Calculated properties

DFT-r2SCAN gives a neutral F interstitial in NaNbO3 (R3c) (40-atom cell) a total magnetic moment per cell of 1 μB and a largest local magnetic moment (spin contribution) of 0.521 μB.